[one-shot HSE06 on r²SCAN+rVV10 orbitals and geometries] 6-cation-layer (100) free-standing slab of ZnO in the body-centred tetragonal (P42/mnm) phase, indexing cell 5.5 × 5.5 × 3.3 Å, surface cell 2×1, H2O coverage per face: 2 per 36 Å² (remark: not checked against measurements; sensitive to the arrangement of H; the k-mesh can miss a band edge): bulk-referenced electron affinity (average of the two surfaces) = 4.13 eV
[r²SCAN+rVV10//rev-vdW-DF2] Al(CH2CHCH2)(CH3CH(CH2)CH3)2 adsorbed on the Al-terminated (100) surface of NiAl (remark: the same calculation in rev-vdW-DF2 missed its lab check on binding energies): G_ads (harmonic), 10 Pa, 200 °C = -1.81 eV, G_ads (harmonic), 10 Pa, 300 °C = -1.49 eV, G_ads (harmonic), 10 Pa, 400 °C = -1.17 eV
[r²SCAN] one carbon atom introduced into the amorphous Ti47N33O20 structure, averaged over cells, highest saddle of the easiest percolating path (remark: a learned potential made the glass): first-neighbour distance of C = 1.70 Å, first-shell coordination number of C = 5.3
[RPBE//rev-vdW-DF2] Al(CH3CH(CH2)CH3)2Cl adsorbed on Al/Cu-terminated η2-CuAl(001) (axes b < c < a) (remark: the same calculation in rev-vdW-DF2 missed its lab check): E_ads (negative if bound) = -0.33 eV, energy of formation from Al(s), CH4(g), HCl(g) and H2(g) = 4.92 eV
[PBE0-D3(BJ)//ωB97X-D3(BJ)] the gas-phase dissociative ionization e⁻ + BMe3(PMe3) → BMe2(PMe3) + CH3⁺ + 2 e⁻ (remark: not checked against measurements): 0 K thermochemical threshold energy = 13.47 eV
[r²SCAN on HSE06 geometries] α-alumina, (Hf(Al)–Si(Al)) defect complex, charge +1, spin 1/2, about C3 symmetry, nucleus: Al with 6 O at 1.81 to 2.01 Å, 3.8 Å from the atom with the most spin, mean of 3 alike (remark: this charge is never the stable one; the sign means little, as η is near 1): ²⁷Al nuclear quadrupole coupling constant (NQCC) = -3.94 MHz
[HSE06] 4H-SiC [P63mc], Mg on Si's site next to vanadium (V, which isn't a vacancy) on Si's site, 4H polytype, charge +1, spin 1, on the hexagonal site of Si and the quasi-cubic site of Si, about Cs symmetry, nucleus: Si with 4 C at 1.86 to 1.89 Å, 1.86 Å from the atom with the most spin, mean of 2 alike (remark: the isotropic part lacks core polarization): isotropic ²⁹Si hyperfine parameter A_iso = 11.6 MHz, silicon-29 dipolar hyperfine coupling constant (A∥ − A_iso)/2 = -0.69 MHz
[HSE06] beta-gallium oxide [C2/m], (F(O)–Fe(Ga)) defect complex, charge state +1, S = 5/2, at the O site coordinated by 3 Ga (mean bond length 1.91 Å) and the Ga site coordinated by 6 O (mean bond length 2.00 Å), approximately C1 symmetry: total spin population on the F atoms = 0.04 electrons, total spin population on the Fe atoms = 4.31 electrons, total spin population on the Ga atoms = 0.03 electrons, total spin population on the O atoms = 0.62 electrons